Calculated properties

ZrS2, sheet, +2% biaxial strain in its plane by PBE -> lowest zone-center optical phonon frequency (negative if imaginary) 138.2 cm-1
Ta5WN6 (P-31m) by SevenNet-l3i5 (machine-learned potential) -> bulk modulus B0 340 GPa
Cs2PtH6 (Fm-3m, cubic) by PBEsol -> bulk modulus B0 14 GPa
InOBr (Pmmn, orthorhombic), +3% uniaxial strain along [010] by LDA -> calculated band gap 1.70 eV